BCl3 adsorbed on OH-terminated amorphous Al2O3 (7.2 OH nm⁻²), coverage 0.90 per nm², intact; r2SCAN+rVV10 (remark: one small patch, and a learned potential made the glass; the surface is metastable, as it has a lower form; a bond of the surface opens); length of the shortest adsorbate-to-surface B-O bond: 1.49 angstrom; shortest donor-H-to-acceptor distance in O-H···Cl hydrogen bonds from the surface: 2.42 angstrom; largest Δd(B-Cl) on adsorption: 0.147 angstrom
BF3 on Ru(0001) precovered with 0.25 ML O in hcp sites, (2×2) cell, coverage 0.99 per nm², intact; vdW-DF2; length of the shortest adsorbate-to-surface B-O bond: 1.58 angstrom
BMe3 adsorbed on Ir(111), with a quarter layer of O in fcc hollows (2×2), coverage 0.98 per nm², intact; r2SCAN+rVV10; length of the shortest adsorbate-to-surface B-O bond: 1.67 angstrom; largest Δd(B-C) on adsorption: 0.042 angstrom; largest Δd(C-H) on adsorption: 0.012 angstrom
BCl3 on Si0.5Ge0.5(100) whose Si–Ge dimers carry OH on Si and H on Ge, alternating sides along the row, coverage 0.82 per nm², intact; r2SCAN+rVV10 (remark: one random arrangement of the alloy); length of the shortest adsorbate-to-surface B-O bond: 1.54 angstrom; shortest donor-H-to-acceptor distance in O-H···Cl hydrogen bonds from the surface: 2.41 angstrom; largest Δd(B-Cl) on adsorption: 0.117 angstrom